Computed values

Crystal, Symmetry, System, Theory, Remark, Result, lab value
MgHg2S3(11-20) surface, P3m1, 8.2 Å thin film, HSE06@PBE, -, E_vac − E_VBM 6.51 eV, -
delta-WN, P-6m2, "(11-20) surface, 10.0 Å film", GGA-PBEsol, -, electronic DOS in a window of about ±0.2 eV centered on the Fermi energy 0.485 states/eV per atom, -
AlB2P2As, P3m1, "(11-20) surface, 8.7 Å film", GGA-PBE, -, surface formation energy 0.83 J/m^2, -
In2Ga3AlN6, P3m1, "Ge_N (site 5 of 6), dopant: Ge, 4.17%", RPBE, doubtful, total spin magnetic moment of the cell 0.071 μB; highest spin moment of any atom 0.024 μB, -
In, P63/mmc, "(0001) surface, 19.0 Å film", LDA, -, surface formation energy 0.47 J/m^2, "In (I4/mmm): mean surface energy = 0.674 J/m² (high temperature, near melting point)"
SnGe(11-20) surface, P3m1, H-terminated 4.3 Å slab, GGA-PBEsol, -, theoretical E_g^dir 1.753 eV, -
marcasite-type NiAs2(100) surface, -, 11.7 Å thin film, GGA-PBE, -, electronic DOS in a window of about ±0.2 eV centered on the Fermi energy 0.351 states/eV per atom, -
antiperovskite La3AlC, -, "Sn_Al, sublattice concentration 1/8", GGA-PBEsol, -, lattice constant a 5.134 angstrom; ⟨d⟩ from the doped site to its 12 NNs 3.647 angstrom; relative change in mean atomic volume 0.149 %, -
Pt3CuAl4, R3, "Cd_Cu, sublattice concentration 1/4", r²SCAN, -, lattice constant a 6.895 angstrom; cell length c 8.467 angstrom; ⟨d⟩ from the doped site to its 7 NNs 2.744 angstrom; relative change in mean atomic volume 1.874 %, -
ZrWO5, Cc, -, CHGNet 0.3.0+D3(BJ) (machine-learned potential), -, average volume per atom 12.7 Å^3/atom, -
SrWO4, C2/c, "neutral O vacancy, 24-atom cell", r²SCAN, -, mean outward NN displacement Δr around the defect 0.072 angstrom; largest displacement of a host atom 0.214 angstrom, -
WSTe, P-3m1, "sheet, 3 layers", PBE+D3(BJ), doubtful, electron affinity 4.64 eV, -